Computed values

Rb2LiBS3 (C2) | r2SCAN+rVV10 | conduction-band effective mass along b: 1.8 m₀ | conduction-band effective mass along a: 1.8 m₀ | conduction-band effective mass normal to the (001) plane: 14 m₀
Mn2RaAs2 (I4/mmm) | r2SCAN+rVV10 | electron eff. mass (ab plane): 0.35 m₀ | conduction-band effective mass along c: 0.82 m₀